First-principles data

Cs2Cu3Au3S4 in Cm, (110) surface by r2SCAN+rVV10 → surface energy 0.29 J/m2
rhombohedral tin telluride, (11-20) surface plane by r2SCAN+rVV10 → surface energy 0.43 J/m2
SrNdAlGeO6 in C2/c, (10-1) surface by r2SCAN meta-GGA → surface energy 1.47 J/m2
GaSCl in R3m, rhombohedral, (11-20) surface plane by r2SCAN+rVV10 → surface energy 0.48 J/m2